First-principles data

HSE06 predicts that the (1 1 0) surface plane of FrRbMnF6 [F-43m] (12.5 Å film) has a computed band gap of 5.5 eV.